First-principles data

When a surface Cu atom (bonded to O, and to Cl of the adsorbate; 0.7 Å below the adsorbate-free surface's top heavy atom; Cu-O 1.85 Å, Cu-adsorbate Cl 2.10 Å) beside reacted SiCl4 (split into Cl3Si (on Cu and O) and Cl (on Cu)) on bare Cu2O(111) (coverage 0.81 per nm²) is calculated with PBEsol ΔSCF on r²SCAN+rVV10 geometries (remark: its lab check passed, but had no case like this; another termination may be more stable; the surface is metastable, as it has a lower form; includes a rearrangement of the slab; other products may be lower; less sure for a transition metal in a compound), the Cu 2p3/2 BE shift from the substrate signal is 0.31 eV.